First-principles data

PBEsol gives RuNiRh [I4mm, no. 107] a bulk resistivity × MFP, directional mean of 4.985 10⁻¹⁶ Ω m², an in-plane ρ0 × λ (⊥ c) of 4.504 10⁻¹⁶ Ω m², a ρλ product along [001] of 6.337 10⁻¹⁶ Ω m², a Poisson's ratio νH in the Hill approximation of 0.275, a speed of sound (longitudinal, polycrystalline) of 6.419 km/s and a S-wave velocity of the polycrystalline material of 3.578 km/s.
PBEsol predicts that HfPtAgCu [I4̄m2, no. 119] has a bulk resistivity × MFP, directional mean of 20.58 10⁻¹⁶ Ω m², an in-plane ρ0 × λ (⊥ c) of 16.58 10⁻¹⁶ Ω m², a ρλ product along [001] of 39.77 10⁻¹⁶ Ω m², a Poisson's ratio νH in the Hill approximation of 0.372, a speed of sound (longitudinal, polycrystalline) of 4.113 km/s and a S-wave velocity of the polycrystalline material of 1.857 km/s.
PBEsol gives LaPd₂Au [R3̄m, no. 166] a bulk resistivity × MFP, directional mean of 14.27 10⁻¹⁶ Ω m², an in-plane ρ0 × λ (⊥ c) of 11.66 10⁻¹⁶ Ω m², a ρλ product along [001] of 25.86 10⁻¹⁶ Ω m², a Poisson's ratio νH in the Hill approximation of 0.365, a speed of sound (longitudinal, polycrystalline) of 3.262 km/s and a S-wave velocity of the polycrystalline material of 1.502 km/s.
PBEsol gives NiCu2Pt [P4/mmm] a bulk resistivity × MFP, directional mean of 6.563 10⁻¹⁶ Ω m², an in-plane ρ0 × λ (⊥ c) of 5.780 10⁻¹⁶ Ω m², a ρλ product along [001] of 9.002 10⁻¹⁶ Ω m², a Poisson's ratio νH in the Hill approximation of 0.352, a speed of sound (longitudinal, polycrystalline) of 4.843 km/s and a S-wave velocity of the polycrystalline material of 2.314 km/s.
PBEsol gives ZrNi2Cu [P4/mmm] a bulk resistivity × MFP, directional mean of 14.95 10⁻¹⁶ Ω m², an in-plane ρ0 × λ (⊥ c) of 12.04 10⁻¹⁶ Ω m², a ρλ product along [001] of 28.90 10⁻¹⁶ Ω m², a Poisson's ratio νH in the Hill approximation of 0.330, a speed of sound (longitudinal, polycrystalline) of 5.497 km/s and a S-wave velocity of the polycrystalline material of 2.769 km/s.
PBEsol gives AlLaPtAu [R3m, no. 160] a bulk resistivity × MFP, directional mean of 12.94 10⁻¹⁶ Ω m², an in-plane ρ0 × λ (⊥ c) of 10.76 10⁻¹⁶ Ω m², a ρλ product along [001] of 21.72 10⁻¹⁶ Ω m², a Poisson's ratio νH in the Hill approximation of 0.374, a speed of sound (longitudinal, polycrystalline) of 3.559 km/s and a S-wave velocity of the polycrystalline material of 1.594 km/s.
PBEsol gives TiGa₂Al [I4/mmm, no. 139] a bulk resistivity × MFP, directional mean of 14.54 10⁻¹⁶ Ω m², an in-plane ρ0 × λ (⊥ c) of 14.61 10⁻¹⁶ Ω m², a ρλ product along [001] of 14.40 10⁻¹⁶ Ω m², a Poisson's ratio νH in the Hill approximation of 0.193, a speed of sound (longitudinal, polycrystalline) of 6.233 km/s and a S-wave velocity of the polycrystalline material of 3.844 km/s.
PBEsol gives HfZn₂Si [P4/mmm, no. 123] a bulk resistivity × MFP, directional mean of 11.66 10⁻¹⁶ Ω m², an in-plane ρ0 × λ (⊥ c) of 10.76 10⁻¹⁶ Ω m², a ρλ product along [001] of 13.98 10⁻¹⁶ Ω m², a Poisson's ratio νH in the Hill approximation of 0.261, a speed of sound (longitudinal, polycrystalline) of 4.880 km/s and a S-wave velocity of the polycrystalline material of 2.775 km/s.
PBEsol predicts that LaNiCuZn [R3m, no. 160] has a bulk resistivity × MFP, directional mean of 11.58 10⁻¹⁶ Ω m², an in-plane ρ0 × λ (⊥ c) of 9.530 10⁻¹⁶ Ω m², a ρλ product along [001] of 20.32 10⁻¹⁶ Ω m², a Poisson's ratio νH in the Hill approximation of 0.330, a speed of sound (longitudinal, polycrystalline) of 4.126 km/s and a S-wave velocity of the polycrystalline material of 2.078 km/s.
PBEsol gives BaAuGe₂ [R3̄m, no. 166] a bulk resistivity × MFP, directional mean of 20.11 10⁻¹⁶ Ω m², an in-plane ρ0 × λ (⊥ c) of 18.47 10⁻¹⁶ Ω m², a ρλ product along [001] of 24.45 10⁻¹⁶ Ω m², a Poisson's ratio νH in the Hill approximation of 0.323, a speed of sound (longitudinal, polycrystalline) of 3.387 km/s and a S-wave velocity of the polycrystalline material of 1.732 km/s.
PBEsol gives BaSrAuZn [R3m, no. 160] a bulk resistivity × MFP, directional mean of 18.09 10⁻¹⁶ Ω m², an in-plane ρ0 × λ (⊥ c) of 15.99 10⁻¹⁶ Ω m², a ρλ product along [001] of 24.53 10⁻¹⁶ Ω m², a Poisson's ratio νH in the Hill approximation of 0.331, a speed of sound (longitudinal, polycrystalline) of 2.306 km/s and a S-wave velocity of the polycrystalline material of 1.159 km/s.
PBEsol gives Pd₂AgAl [P4/mmm, no. 123] a bulk resistivity × MFP, directional mean of 10.73 10⁻¹⁶ Ω m², an in-plane ρ0 × λ (⊥ c) of 12.18 10⁻¹⁶ Ω m², a ρλ product along [001] of 8.658 10⁻¹⁶ Ω m², a Poisson's ratio νH in the Hill approximation of 0.341, a speed of sound (longitudinal, polycrystalline) of 4.890 km/s and a S-wave velocity of the polycrystalline material of 2.404 km/s.